DFT results

At the r²SCAN level, an O atom (bonded to 1 In and 2 Ga; 3.25 Å from the defect) at an O vacancy (charge +2; the missing O was bonded to 1 Ga and 2 Zn; nearest metals Zn at 2.2 Å, Zn at 2.4 Å, Ga at 2.5 Å, Ga at 2.7 Å and Ga at 2.7 Å) in a-InGaZnO4 (cooling rate 270 K/ps) (remark: such values missed their lab check; a learned potential made the glass; includes a lasting rearrangement of the glass) shows a C_Q (e²qQ/h) of ¹⁷O of 3.88 MHz and a quadrupolar asymmetry of 0.33.